Calculated properties

We ran HISS on the (11-20) surface plane of Ir2BiO6 (P-31m) (10.6 Å thick film) (remark: not the ground state; doubtful) and found that its ionization energy is 6.4 eV.
When the (100) surface of Al3AsSb2 (I-4m2) (10.6 Å film) is calculated with HSE06 hybrid DFT, the ionization energy is 5.3 eV.
When a two-dimensional (2D) nanosheet of GeSbTe3 (R-3) (number of layers: 1) is calculated with r²SCAN+D3(BJ), the ionization energy is 5.1 eV.
We ran HISS+SOC on the (101) surface plane of ScTe4 (P4/mcc) (9.7 Å thick film) and found that its ionization energy is 5.5 eV.
When the (100) surface plane of ordered Ge0.25Si0.75 (P-4m2) (H-passivated thin film, t = 5.8 Å) is calculated with DFT (PBEsol), the ionization energy is 4.7 eV.
We ran MS-PBEl on a two-dimensional (2D) nanosheet of SnSe2 (R-3m) (number of layers: 1) and found that its ionization energy is 6.1 eV.
We ran HISS on the (100) surface of Cs3VO2S2 (Imm2) (9.8 Å film) and found that its ionization energy is 5.4 eV.
When a two-dimensional (2D) nanosheet of W2Mo3S9Se is calculated with r2SCAN meta-GGA (remark: doubtful), the ionization energy is 5.9 eV.
When the (001) surface of CaMgS2 (Cmcm) (13.7 Å film) is calculated with r2SCAN meta-GGA, the ionization energy is 5.3 eV.
When the (11-20) surface plane of RaGaAs (P3m1) (10.9 Å thick film) is calculated with r2SCAN meta-GGA, the ionization energy is 3.0 eV.
We ran PBEsol+D3(BJ) on a two-dimensional (2D) nanosheet of P and found that its ionization energy is 5.1 eV.
We ran MS0 on the (110) surface plane of Rb3RhH6 (Fm-3m) (6.1 Å thick film) and found that its ionization energy is 3.4 eV.
When the (001) surface plane of CsBeF3 (P212121) (12.9 Å thick film) is calculated with DFT-LDA, the ionization energy is 7.5 eV.
When the (100) surface of CsTaSBr4 (C2) (11.3 Å film) is calculated with vdW-DF-cx, the ionization energy is 6.6 eV.
When the (110) surface plane of NaTaN2 (I-42d) (15.0 Å thick film) is calculated with HISS, the ionization energy is 4.7 eV.
We ran TPSS on a two-dimensional (2D) nanosheet of Pb2HgO2Cl2 (C2/m) (number of layers: 1) and found that its ionization energy is 6.1 eV.